Simulation summary

- lanthanum fluoride LaF<sub>3</sub> (#165), Se<sub>F</sub> defect (next to 8 F and 4 La), 1/18 substitution: PBEsol+D3(BJ) total spin moment per cell 1 μ_B, largest single-site spin moment (m<sub>max</sub>) 0.685 μ_B
- hafnium zirconium titanium sulfide HfZr<sub>2</sub>TiS<sub>8</sub>, v<sub>S</sub><sup>0</sup> defect (site 8 of 8) in a sheet, supercell of 36 atoms: r2SCAN+D3(BJ) total spin moment per cell 2 μ_B, largest single-site spin moment (m<sub>max</sub>) 0.520 μ_B